| crystal | space group | theory | result |
|---|---|---|---|
| W3TaS8 | P-6m2 | GFN1-xTB (tight binding) | elastic constant C33 85.65 GPa; elastic constant C44 7.86 GPa; Poisson's ratio (Hill average) 0.290 |
| BaRuAs | P4/nmm, No. 129 | r2SCAN+D3(BJ) | elastic constant C33 33.52 GPa; elastic constant C44 5.88 GPa; Poisson's ratio (Hill average) 0.262; longitudinal speed of sound in a polycrystal 3.140 km/s; transverse speed of sound in a polycrystal 1.782 km/s; elastic Debye temperature 193.4 K |